Calculated properties

Compound, Case, Functional, Remark, "Infrared intensity lost (per cell, as that of one line of the same height) [km/mol]"
α-cristobalite SiO2(101) with 4.9 single silanols per nm², "loss peak (mostly the bend of OH bonded to Hf and Si) in the infrared difference spectrum (after less before, reacting groups only, field normal to the surface, 20 cm-1 line width) of the step O-HfI3* + H → O-HfI2* + HI (earlier: HfI4 binds at O-H and loses I as HI), 1.6 nm² cell", r²SCAN+rVV10, not checked against measurements; the product may have lower forms, 120